Simulation summary

GeSb3Te6 (space group R3)
functional: r2SCAN
width of the hyperbolic range of photon energy: 0.00 eV
chroma C*: 2
lightness L*: 84
redness a*: -1
yellowness b*: -1
least plasma energy over polarisations: 1.87 eV

Tb4Zn3Al (space group Pmmm)
functional: r2SCAN
width of the hyperbolic range of photon energy: 0.00 eV
chroma C*: 0.0
lightness L*: 78
redness a*: 0.00
yellowness b*: 0.0
least plasma energy over polarisations: 3.30 eV

Pd5B (space group P21/c)
functional: r2SCAN
width of the hyperbolic range of photon energy: 0.00 eV
chroma C*: 5
lightness L*: 81
redness a*: 0.00
yellowness b*: 5
least plasma energy over polarisations: 4.67 eV

ZrCo3Si2 (space group C2/m)
functional: r²SCAN+rVV10
width of the hyperbolic range of photon energy: 0.00 eV
chroma C*: 5
lightness L*: 78
redness a*: 0.00
yellowness b*: 5
least plasma energy over polarisations: 1.07 eV

ordered Hg0.25Cd0.75 (space group P6_3/mmc)
functional: r2SCAN
width of the hyperbolic range of photon energy: 0.00 eV
chroma C*: 7
lightness L*: 90.1
redness a*: -2
yellowness b*: -6
least plasma energy over polarisations: 6.96 eV

Re2SbO6 (space group C2/c)
functional: r2SCAN
width of the hyperbolic range of photon energy: 0.23 eV
chroma C*: 8
lightness L*: 54
redness a*: 7
yellowness b*: -3
least plasma energy over polarisations: 0.63 eV

DyMgPd (space group P-62m)
functional: r2SCAN
width of the hyperbolic range of photon energy: 0.00 eV
chroma C*: 13
lightness L*: 82
redness a*: -4
yellowness b*: 12
least plasma energy over polarisations: 2.93 eV

Co2MnGe (space group Fm-3m)
functional: r2SCAN
width of the hyperbolic range of photon energy: 0.00 eV
chroma C*: 9
lightness L*: 72
redness a*: -3
yellowness b*: -9
least plasma energy over polarisations: 4.89 eV

Sc3P2 (space group Pnma)
functional: r²SCAN+rVV10
width of the hyperbolic range of photon energy: 0.00 eV
chroma C*: 9
lightness L*: 61
redness a*: 4
yellowness b*: -9
least plasma energy over polarisations: 1.38 eV

TmCu2Ge2 (space group I4/mmm)
functional: r²SCAN+rVV10
width of the hyperbolic range of photon energy: 0.00 eV
chroma C*: 4
lightness L*: 75
redness a*: 4
yellowness b*: 1
least plasma energy over polarisations: 4.33 eV

HfWSi (space group Pnma)
functional: r2SCAN
width of the hyperbolic range of photon energy: 0.00 eV
chroma C*: 0.0
lightness L*: 76
redness a*: 0.00
yellowness b*: 0.0
least plasma energy over polarisations: 2.89 eV

Ti3TaAl2C2 (space group P3m1)
functional: r2SCAN
width of the hyperbolic range of photon energy: 0.00 eV
chroma C*: 5
lightness L*: 71
redness a*: 3
yellowness b*: -4
least plasma energy over polarisations: 2.14 eV

Mn2Fe3Pb (space group I4_1/amd)
functional: r2SCAN
width of the hyperbolic range of photon energy: 0.00 eV
chroma C*: 5
lightness L*: 77.9
redness a*: 1
yellowness b*: 4
least plasma energy over polarisations: 4.60 eV

TiTeSe (space group C2/m)
functional: r²SCAN+D4
width of the hyperbolic range of photon energy: 0.00 eV
chroma C*: 5
lightness L*: 64
redness a*: 5
yellowness b*: 0.0
least plasma energy over polarisations: 0.69 eV

ZrNbP (space group Pnma)
functional: r2SCAN
width of the hyperbolic range of photon energy: 0.00 eV
chroma C*: 4
lightness L*: 78.6
redness a*: -1
yellowness b*: 4
least plasma energy over polarisations: 3.00 eV

Sb10Te3 (space group R-3m)
functional: r2SCAN
width of the hyperbolic range of photon energy: 0.00 eV
chroma C*: 2
lightness L*: 88
redness a*: 0.00
yellowness b*: -2
share of sunlight that a flat surface absorbs: 31 %

InSb2Se3 (space group P-3m1)
functional: r²SCAN+rVV10
width of the hyperbolic range of photon energy: 0.00 eV
chroma C*: 6
lightness L*: 72
redness a*: 4
yellowness b*: -4
share of sunlight that a flat surface absorbs: 55 %

CuGePSe (space group R3m)
functional: r2SCAN
width of the hyperbolic range of photon energy: 0.00 eV
chroma C*: 5
lightness L*: 64
redness a*: -3
yellowness b*: -4
least plasma energy over polarisations: 1.13 eV

Y4Bi3Te (space group R-3m)
functional: r2SCAN
width of the hyperbolic range of photon energy: 0.00 eV
chroma C*: 1
lightness L*: 69.3
redness a*: -1
yellowness b*: 0.0
least plasma energy over polarisations: 2.86 eV

CsRb2Au7 (space group Amm2)
functional: r2SCAN
width of the hyperbolic range of photon energy: 0.00 eV
chroma C*: 11
lightness L*: 66
redness a*: 0.00
yellowness b*: -11
least plasma energy over polarisations: 2.45 eV

Ta6O (space group C2/m)
functional: r2SCAN
width of the hyperbolic range of photon energy: 0.00 eV
chroma C*: 5
lightness L*: 78.7
redness a*: 0.00
yellowness b*: 5
least plasma energy over polarisations: 3.13 eV

Nb5Co (space group Cmmm)
functional: r²SCAN+rVV10
width of the hyperbolic range of photon energy: 0.00 eV
chroma C*: 4
lightness L*: 84
redness a*: 0.00
yellowness b*: 4
least plasma energy over polarisations: 5.47 eV

Ta2BS (space group P6_3/mmc)
functional: r2SCAN
width of the hyperbolic range of photon energy: 0.00 eV
chroma C*: 8
lightness L*: 72.7
redness a*: 5
yellowness b*: 6
least plasma energy over polarisations: 4.27 eV

Bi4Sb3Te (space group Pm)
functional: r²SCAN+rVV10
width of the hyperbolic range of photon energy: 0.00 eV
chroma C*: 1
lightness L*: 94
redness a*: 0.00
yellowness b*: -1
least plasma energy over polarisations: 4.32 eV

Sc2Au2Sn (space group P4/mbm)
functional: r2SCAN
width of the hyperbolic range of photon energy: 0.07 eV
chroma C*: 0.9
lightness L*: 81
redness a*: 0.00
yellowness b*: 1
least plasma energy over polarisations: 2.73 eV

CaF2-type cobalt disilicide
functional: r2SCAN
width of the hyperbolic range of photon energy: 0.00 eV
chroma C*: 13
lightness L*: 56.5
redness a*: 3
yellowness b*: -13
least plasma energy over polarisations: 6.55 eV

Nb2B3 (space group Cmcm)
functional: r2SCAN
width of the hyperbolic range of photon energy: 0.00 eV
chroma C*: 3
lightness L*: 78.5
redness a*: 0.00
yellowness b*: 3
least plasma energy over polarisations: 4.81 eV

ZrTi2O (space group Cmmm)
functional: r2SCAN
width of the hyperbolic range of photon energy: 0.00 eV
chroma C*: 3
lightness L*: 80
redness a*: 0.00
yellowness b*: 2
least plasma energy over polarisations: 3.29 eV

CaMgBi (space group P4/nmm)
functional: r²SCAN+rVV10
width of the hyperbolic range of photon energy: 0.00 eV
chroma C*: 10
lightness L*: 64
redness a*: 3
yellowness b*: -9
least plasma energy over polarisations: 3.34 eV

Er6Ga2Al (space group Immm)
functional: r²SCAN+rVV10
width of the hyperbolic range of photon energy: 0.00 eV
chroma C*: 5
lightness L*: 77
redness a*: 0.00
yellowness b*: 5
least plasma energy over polarisations: 1.22 eV

Fe8Ga (space group I4/mmm)
functional: r2SCAN
width of the hyperbolic range of photon energy: 0.00 eV
chroma C*: 6
lightness L*: 79.2
redness a*: -3
yellowness b*: 5
least plasma energy over polarisations: 5.32 eV

Ac2Hg5 (space group Ibam)
functional: r2SCAN
width of the hyperbolic range of photon energy: 0.00 eV
chroma C*: 6
lightness L*: 81
redness a*: 3
yellowness b*: 5
least plasma energy over polarisations: 2.97 eV